First-principles data

r2SCAN+rVV10 predicts that Li2ReBr6 [R-3] (remark: not the ground state; doubtful) has a hole mass (harmonic mean over directions) of 1.984 m_e.

LDA predicts that TaSe2 [R-3m] (-2.25% uniaxial strain along [11-20]) has a density of states within about 0.2 eV of the Fermi level of 0.547 states/eV per atom, a mean Fermi velocity of 5.020 10⁵ m/s, an energy relative to the unstrained cell of 4.694 meV/atom and a uniaxial stress, positive in tension of -3.343 GPa.

HSE06+D3 gives Sc2SeSCl2 [Pmm2] a highest zone-centre vibration of the computed cell of 339.7 cm⁻¹ and an energy of mixing from ScSCl and ScSeCl in the Pmmn structure of 10.15 meV/atom.

r²SCAN predicts that Hg3SeTe2 [P3m1] (remark: without LO-TO splitting) has a top optical phonon of 158 cm-1.